Calculated properties

formula, space group, case, theory, remark, result
clean Ru(0001), -, "ordered monolayer of the phosphonic acid C6H6F9O3P (R-PO(OH)2 → RPO3H* + ½ H2, R = 1H,1H,2H,2H-perfluorohexyl), 2.65 molecules per nm², 1 per cell", BEEF-vdW on rev-vdW-DF2 geometries, not checked against measurements, reaction energy per molecule relative to the uncoated surface and gas-phase molecules (negative = favorable) -1.71 eV; work function of the unfunctionalized surface 5.24 eV
low quartz (SiO2), -, "(Hf_Si + Cu_i) complex, charge +2, spin 1/2, about C1 symmetry, nucleus: Cu with 4 O at 1.89 to 2.24 Å, part of the defect and with the most spin", PBEsol on HSE06 geometries, -, Voronoi atomic spin population ρ 0.605 electrons
the reaction MoH2(EtCp)2* → MoH2(cyclo[C(CH2CH2)CHCHCHCH])(EtCp)* + H* on Mo(110) precovered with 9.1 O per nm², -, 1.75 nm² cell, r2SCAN+rVV10//rev-vdW-DF2, the same calculation in rev-vdW-DF2 missed its lab check on clean surfaces' barriers, "Ea,app (from the gas-phase reactant) -2.98 eV; ΔΔE_TS (covered − clean, each vs. gas phase) 1.53 eV"
"fluorinated α-Al2O3(1-102), with 8.2 terminal F and 8.2 bridging F per nm²", -, -, r2SCAN+rVV10, "the surface is metastable, as it has a lower form; a thin slab's edges, which may be those of its other face", valence band edge energy on the absolute vacuum scale -11.26 eV; CBM vs. vacuum -4.97 eV
amorphous Ga2O3, -, "one Ne atom, at one cell's bottleneck, in a ring of 5 Ga and 5 O atoms, centred 1.52 Å from the nearest atom of the undisturbed glass, closest contact Ne to O 2.22 Å, at the transition state", r2SCAN+rVV10, a learned potential made the glass; bonds of the glass change, Ne Bader charge -0.06 e; largest shift in position of a host atom 1.02 angstrom; energy cost of deforming the glass 1.18 eV
cleavage of C2H2* into CHC* and H* on CsCl-structured RuSi(110) with Ru/Si termination and 14.4 preadsorbed Si per nm², -, 0.97 nm² cell, r2SCAN+rVV10//rev-vdW-DF2, not checked against measurements; the surface itself rearranges; an adsorbed state may be short-lived, ΔE of reaction with adsorbates at infinite separation 0.85 eV
bixbyite In2O3, -, "(Ti_In + O_i) complex, charge +2, C1 symmetry, local vibrational mode: the only one found about its light atoms, mainly a stretch of O-O", PBEsol at r2SCAN's lattice, "its lab check passed, but had no case like this; further local modes may be missing", vibrational frequency in the harmonic approximation 1017 cm⁻¹
wurtzite AlN, P63mc, "Pt on Al's site, net spin 1 μB at charge +2 and 2 μB at charge +1", r2SCAN meta-GGA, "such barriers missed their lab check, and real ones can be far lower", "ΔEb for hole capture, q = +1 (classical, from potential energy curves along the configuration coordinate) 0.04 eV; Eb (Marcus), hole capture, q = +1 0.04 eV"